First-principles data

| compound | case | method | near-Fermi-level density of states (DOS, window half-width ≈ 0.2 eV) [states/eV per atom] | spin polarisation of the electronic states near the Fermi level [%] | highest spin moment of any atom [μB] |
|---|---|---|---|---|---|
| Fe4Co3 | (001)-oriented film, ≈10-Å-thick layer, film plane {100} in the underlying cubic frame | HSE06 | 0.311 | -17.01 | 3.458 |